rev-vdW-DF2 predicts that the reaction CNH* → NH* + C* on Al/Cu-terminated η2-CuAl(001) (axes b < c < a) (remark: this method missed its lab check; the surface itself rearranges) has an activation barrier from the adsorbed reactant of 1.18 eV. RPBE//rev-vdW-DF2 gives the reaction Ru(acac)3* → Ru(CH3C(O)CHC(CH2)O)(acac)2* + H* on Ru(0001) precovered with 15.7 Zn per nm² (1.59 nm² cell, acac: acetylacetonate) (remark: the reactant is unbound in this method, so this means little) an activation barrier from the adsorbed reactant of 3.10 eV. optB88-vdW//rev-vdW-DF2 gives the reaction CH3N(CH)CH2* → CH3NCH2* + CH* on Pt(111) (remark: the same calculation in rev-vdW-DF2 missed its lab check) an activation barrier from the adsorbed reactant of 1.36 eV. rev-vdW-DF2 gives the reaction Mo(C6H6)* → Mo* + C6H6* on Mo/Si-terminated tetragonal MoSi2(110) (remark: this method missed its lab check) an activation barrier from the adsorbed reactant of 1.98 eV. optB88-vdW//rev-vdW-DF2 predicts that the reaction CO* → C* + O* on Si-terminated Mo3Si(110) precovered with 3.0 CO per nm² (1.35 nm² cell) (remark: the same calculation in rev-vdW-DF2 missed its lab check on clean surfaces' barriers) has an activation barrier from the adsorbed reactant of 1.88 eV, a reverse activation barrier from the separately adsorbed products of 1.34 eV and an energy of the transition state less that on the clean surface, both relative to the gas of -0.12 eV. RPBE//rev-vdW-DF2 predicts that the elementary step CH2C(C)CC* → CHC(C)CC* + H* at the Al/Ru-terminated (110) surface of RuAl has an activation barrier from the adsorbed reactant of 1.22 eV. RPBE//rev-vdW-DF2 gives the reaction Co(acac)2* → Co(CH3C(O)CHC(CH2)O)(acac)* + H* on Si-terminated CoSi2(111) precovered with 4.0 CH3 per nm² (1.49 nm² cell, acac: acetylacetonate) (remark: the surface itself rearranges; the reactant is unbound in this method, so this means little) an activation barrier from the adsorbed reactant of 0.33 eV. r²SCAN+rVV10//rev-vdW-DF2 gives the reaction H2* → 2 H* on Ni/Si-terminated NiSi(111) precovered with 1.9 (EtCp) per nm² (in-plane cell area 1.54 nm²) (remark: the same calculation in rev-vdW-DF2 missed its lab check on clean surfaces' barriers) an activation barrier from the adsorbed reactant of 0.20 eV and a reverse activation barrier from the separately adsorbed products of 1.58 eV. r²SCAN+rVV10//rev-vdW-DF2 predicts that Ir(acac)(CO)2(ads) → Ir(CO)2(ads) + acac(ads) on Ir(111) at a precoverage of 15.5 Zn nm⁻² (1.61 nm² cell, acac: acetylacetonate) (remark: the same calculation in rev-vdW-DF2 missed its lab check on clean surfaces' barriers; DFT didn't follow the whole path) has an activation barrier from the adsorbed reactant of 0.52 eV and an energy of the transition state relative to the gas-phase reactant of -0.62 eV. rev-vdW-DF2 predicts that the reaction MoHCp(CO)3* → MoHCp(CO)2* + CO* on Mo(110) precovered with 9.1 NH per nm² (in-plane cell area 1.75 nm²) (remark: this method missed its lab check on clean surfaces' barriers; an adsorbed state may be short-lived; it may split as it lands; the layer has a lower arrangement that the search missed) has an activation barrier from the adsorbed reactant of 0.29 eV. r²SCAN+rVV10//rev-vdW-DF2 predicts that the reaction Rh(EtCp)(chd)* → Rh(cyclo[C(CHCH3)CHCHCHCH])(chd)* + H* on Rh(211) precovered with 1.1 (EtCp) per nm² (1.78 nm² cell, chd: 1,3-cyclohexadiene) (remark: the same calculation in rev-vdW-DF2 missed its lab check on clean surfaces' barriers; an adsorbate's ring lies on the surface, and has nearly left its metal; DFT didn't follow the whole path; the slab's lower magnetic state isn't used) has an activation barrier from the adsorbed reactant of 0.66 eV. RPBE//rev-vdW-DF2 gives the reaction TiCpCl3* → TiCl3* + (Cp)* on Si/Ti-terminated C54-TiSi2(131) (axes a < b < c) (remark: it probably has a faster way to split; DFT didn't follow the whole path) an activation barrier from the adsorbed reactant of 1.23 eV and an energy of the transition state relative to the gas-phase reactant of 0.29 eV. rev-vdW-DF2 gives the reaction SiH3N(CH3)2* → SiH2N(CH3)2* + H* on Si-terminated MnP-type RhSi(011) (axes b < a < c) precovered with 3.8 PF3 per nm² (in-plane cell area 1.58 nm²) (remark: this method missed its lab check on clean surfaces' barriers; the layer rearranges into a higher form than its reference, and a lower one may exist; an adsorbed state may be short-lived; it may split as it lands) an activation barrier from the adsorbed reactant of 0.03 eV. rev-vdW-DF2 gives the reaction SiI3OCH3* → SiI2OCH3* + I* on Si-terminated ZrSi2(021) (axes c < a < b) (remark: this method missed its lab check) an activation barrier from the adsorbed reactant of 0.01 eV and an energy of the transition state relative to the gas-phase reactant of -0.86 eV. optB88-vdW//rev-vdW-DF2 gives the reaction Al(CH3)Cl* → AlCl* + CH3* on Al-terminated D023-ZrAl3(110) (remark: the same calculation in rev-vdW-DF2 missed its lab check; the top lies below the separated reactants or products) an activation barrier from the adsorbed reactant of 0.42 eV. rev-vdW-DF2 predicts that SiH2OH(a) → SiH2(a) + OH(a) at the Si-terminated Mo5Si3(110) surface (remark: this method missed its lab check) has an activation barrier from the adsorbed reactant of 0.86 eV. r²SCAN+rVV10//rev-vdW-DF2 predicts that the dissociation of adsorbed AlH(CH3)2 into adsorbed AlH(CH3) and CH3 on the Al/Ni-terminated NiAl(110) surface bearing 2.4 cyclopentadienyl (Cp) per nm² (in-plane cell area 1.64 nm²) (remark: the same calculation in rev-vdW-DF2 missed its lab check on clean surfaces' barriers; the layer rearranges into a higher form than its reference, and a lower one may exist; the search may have missed a lower arrangement of the layer) has an activation barrier from the adsorbed reactant of 0.64 eV. rev-vdW-DF2 gives the reaction SiH2Cl2* → SiH2Cl* + Cl* on Si-terminated NbSi2(10-12) precovered with 3.9 N(CH3)2 per nm² (1.53 nm² cell) (remark: this method missed its lab check on clean surfaces' barriers; an adsorbed state may be short-lived; it may split as it lands; the barrier may be far too high, as the path may not begin at the reactant's lowest pose; the layer rearranges into a higher form than its reference, and a lower one may exist; getting through the layer probably has a higher barrier; the saddle is mainly another motion than the bond's breaking; further bonds break past the saddle) an activation barrier from the adsorbed reactant of 0.45 eV. rev-vdW-DF2 predicts that the reaction AlI3* → AlI2* + I* on Al/Ir-terminated IrAl(110) precovered with 9.8 F per nm² (1.02 nm² cell) (remark: this method missed its lab check on clean surfaces' barriers; the surface itself rearranges; the layer rearranges into a higher form than its reference, and a lower one may exist; an adsorbate has partly split; it may split as it lands; a ligand has nearly left the adsorbed molecule; the layer has a lower arrangement that the search missed; the barrier may be too high, as the path starts above the reactants' lowest state; the saddle has no imaginary mode on a rigid slab; the search may have missed a lower arrangement of the layer; may include a further rebuilding of the surface) has an activation barrier from the adsorbed reactant of 0.42 eV. rev-vdW-DF2 gives the elementary step COH* → CO* + H* at the Hf/N-terminated (100) surface of HfN (remark: this method missed its lab check) an activation barrier from the adsorbed reactant of 0.82 eV. optB88-vdW//rev-vdW-DF2 predicts that SiH2Cl2(ads) → SiHCl2(ads) + H(ads) on Si-terminated NiSi2(111), PF3-precovered at 1.7 nm⁻² (in-plane cell area 1.15 nm²) (remark: the same calculation in rev-vdW-DF2 missed its lab check on clean surfaces' barriers; an adsorbed state may be short-lived) has an activation barrier from the adsorbed reactant of 0.51 eV and a reverse activation barrier from the separately adsorbed products of 1.38 eV. r²SCAN+rVV10//rev-vdW-DF2 predicts that the reaction Al(N(CH3)2)F* → Al(N(CH3)2)* + F* on Al-terminated Ni2Al3(10-11) (remark: the same calculation in rev-vdW-DF2 missed its lab check) has an activation barrier from the adsorbed reactant of 0.82 eV. rev-vdW-DF2 gives SiH2I2(ads) → SiHI2(ads) + H(ads) on Si-terminated TaSi2(10-12), CH3O-precovered at 7.9 nm⁻² (in-plane cell area 1.53 nm²) (remark: this method missed its lab check on clean surfaces' barriers; the surface itself rearranges; the layer rearranges into a lower form than its reference; an adsorbed state may be short-lived; it may split as it lands; the layer has a lower arrangement that the search missed; counts from the reactant's rearranged layer; the top may be too high, as its layer is in a higher form than the reactant's; the search may have missed a lower arrangement of the layer; may include a further rebuilding of the surface) an activation barrier from the adsorbed reactant of 1.47 eV. RPBE//rev-vdW-DF2 predicts that the surface step SiH2I2* → SiH2I* + I* on the Ni termination of δ-Ni2Si(100) (cell axes b < a < c) covered beforehand with 5.7 CO per nm² (in-plane cell area 1.05 nm²) (remark: the layer rearranges into a higher form than its reference, and a lower one may exist; it may split as it lands) has an activation barrier from the adsorbed reactant of 0.63 eV. optB88-vdW//rev-vdW-DF2 gives the reaction SiH3Cl* → SiH2Cl* + H* on Co/Si-terminated CoSi(100) precovered with 4.3 PF3 per nm² (1.17 nm² cell) (remark: the same calculation in rev-vdW-DF2 missed its lab check on clean surfaces' barriers; it may split as it lands) an activation barrier from the adsorbed reactant of 0.15 eV. rev-vdW-DF2 gives the surface reaction cyclo[CH2CH2CHCHCH2CHCHCH]ad → cyclo[CH2CHCHCH2CHCHCHCH]ad + Had on Al/Cu-terminated θ-CuAl2(101) (remark: this method missed its lab check) an activation barrier from the adsorbed reactant of 1.14 eV. optB88-vdW//rev-vdW-DF2 predicts that the surface reaction SiCl2CH3(a) → SiClCH3(a) + Cl(a) on the Si termination of HfSi(210) (unit cell axes b < c < a) (remark: the same calculation in rev-vdW-DF2 missed its lab check) has an activation barrier from the adsorbed reactant of 0.08 eV.